Task: estimate the DD-r2SCAN result for a manganese-for-hafnium substitution ($\mathrm{Mn_{Hf}}$) in monoclinic hafnium oxide (most stable geometry for each charge state) (remark: the supercell may bias an open shell's anisotropy; not checked against measurements).
Answer: lowest principal value of the elastic dipole (positive if it expands the crystal) (charge -2, Fermi level at the valence band top) 2.5 eV, middle principal value of the elastic dipole (positive if it expands the crystal) (charge -2, Fermi level at the valence band top) 3.5 eV and highest principal value of the elastic dipole (positive if it expands the crystal) (charge -2, Fermi level at the valence band top) 12.0 eV

Task: estimate the HSE result for a beryllium-for-indium substitution next to an indium-site vacancy ($\mathrm{Be_{In}}$–$\mathrm{V_{In}}$) in bixbyite indium oxide (Ia-3, No. 206) (in the lowest-energy configuration along its migration path) (remark: the pair may not be bound; a rival form or path lies close; not checked against measurements).
Answer: lowest principal value of the elastic dipole (positive if it expands the crystal) (charge -4, Fermi level at the valence band top) 3.2 eV, middle principal value of the elastic dipole (positive if it expands the crystal) (charge -4, Fermi level at the valence band top) 7.5 eV and highest principal value of the elastic dipole (positive if it expands the crystal) (charge -4, Fermi level at the valence band top) 11.3 eV

Task: estimate the HSE result for B on Si's site next to a vacancy of O in alpha-quartz SiO2 (P3221) (in its lowest form at each charge) (remark: the supercell may bias an open shell's anisotropy; not checked against measurements).
Answer: lowest principal value of the elastic dipole (positive if it expands the crystal) (charge 0) -3.3 eV, middle principal value of the elastic dipole (positive if it expands the crystal) (charge 0) -3.1 eV and highest principal value of the elastic dipole (positive if it expands the crystal) (charge 0) 1.0 eV

Q: What does GGA-PBEsol give for the sodium interstitial ($\mathrm{Na_{i}}$) in IGZO (P2/m, No. 10) (no cation disorder, lowest-energy geometry found on the diffusion pathway) (remark: a rival form or path lies close; not checked against measurements)?
A: The lowest principal value of the elastic dipole (positive if it expands the crystal) (charge +1, Fermi level at the valence band top) is 9.1 eV, the middle principal value of the elastic dipole (positive if it expands the crystal) (charge +1, Fermi level at the valence band top) is 10.5 eV and the highest principal value of the elastic dipole (positive if it expands the crystal) (charge +1, Fermi level at the valence band top) is 13.1 eV.

Q: What does r²SCAN give for a germanium-for-nitrogen substitution ($\mathrm{Ge_{N}}$) in beta-silicon nitride (most stable geometry for each charge state) (remark: not checked against measurements)?
A: The lowest principal value of the elastic dipole (positive if it expands the crystal) (charge -1, Fermi level at the valence band top) is 4.0 eV, the middle principal value of the elastic dipole (positive if it expands the crystal) (charge -1, Fermi level at the valence band top) is 24.3 eV and the highest principal value of the elastic dipole (positive if it expands the crystal) (charge -1, Fermi level at the valence band top) is 32.8 eV.

Task: estimate the GGA-PBEsol result for a niobium-for-cobalt substitution next to a cobalt-site vacancy ($\mathrm{Nb_{Co}}$–$\mathrm{V_{Co}}$) in CaF2-type cobalt disilicide (in the lowest-energy configuration along its migration path) (remark: a rival form or path lies close; not checked against measurements).
Answer: lowest principal value of the elastic dipole (positive if it expands the crystal) 7.0 eV, middle principal value of the elastic dipole (positive if it expands the crystal) 12.3 eV and highest principal value of the elastic dipole (positive if it expands the crystal) 12.5 eV

Task: estimate the r²SCAN result for a beryllium-for-cobalt substitution ($\mathrm{Be_{Co}}$) in B20 cobalt monosilicide (remark: not checked against measurements).
Answer: lowest principal value of the elastic dipole (positive if it expands the crystal) 0.7 eV, middle principal value of the elastic dipole (positive if it expands the crystal) 0.7 eV and highest principal value of the elastic dipole (positive if it expands the crystal) 2.5 eV

Task: estimate the DD-r2SCAN result for a zinc-for-silicon substitution ($\mathrm{Zn_{Si}}$) in 4H-silicon carbide (most stable geometry for each charge state) (remark: not checked against measurements).
Answer: lowest principal value of the elastic dipole (positive if it expands the crystal) (charge -2, Fermi level at the valence band top) 5.7 eV, middle principal value of the elastic dipole (positive if it expands the crystal) (charge -2, Fermi level at the valence band top) 5.7 eV and highest principal value of the elastic dipole (positive if it expands the crystal) (charge -2, Fermi level at the valence band top) 14.0 eV